Simulation summary

- 2H-MoTe2 [P63/mmc], Sb on Te's site: HSE06 r_min(Sb–Mo), charge state q = 0 2.71 Å, displacement of Sb from the lattice site in charge state 0 0.06 Å